Simulation summary

ZnCdMg2O4 (Cm); PBEsol+D3(BJ); atomic volume 12.7 Å³ per atom
cubic gallium antimonide, (110) in-plane biaxial strain of +1.5%; revPBE+D3(BJ); atomic volume 29.0 Å³ per atom
ZnHgSSe (R3m), -1.2% uniaxial deformation along [0001]; DFT-PBEsol; atomic volume 23.7 Å³ per atom
Al5InSb6 (P31m), (10-10) in-plane biaxial strain of -2.4%; DFT-PBE; atomic volume 30.2 Å³ per atom